DFT results

When the fifth intermediate in the aqueous oxidation of the Cd-Te bond of Cd(OH)(H2O)2-TeH (a cluster model of CdTe) by H2O2 (3 further explicit waters, etchant at 1 mol/L, multistep oxidation; at this point: with the bond whole and a new group other than water on the metal after the oxidant has split) is calculated with B3LYP-D4/C-PCM, the Cd(central)–Te(leaving) bond length is 2.848 Å.